{"formula": "hexagonal Al3TaScC4", "sg": "P-6m2", "xc": "PBE", "volume [Å³/atom]": 11.6}
{"formula": "triclinic VMnO3", "sg": "P1", "xc": "HSE06", "volume [Å³/atom]": 10.3}